HSE predicts that substitutional manganese on the gallium site neighboring a missing gallium atom in gallium mononitride (charge -3, spin 2, about Cs symmetry, nucleus: Ga with 4 N at 1.93 to 1.96 Å, 3.27 Å from the atom with the most spin, mean of 2 alike) (remark: may be spin-contaminated; the isotropic part lacks core polarization) has a ⁶⁹Ga A-tensor eigenvalue of least magnitude of 8.77 MHz, a ⁶⁹Ga principal hyperfine coupling constant (second largest in magnitude) of 9.39 MHz and a largest-magnitude principal value of the ⁶⁹Ga hyperfine tensor of 11.1 MHz.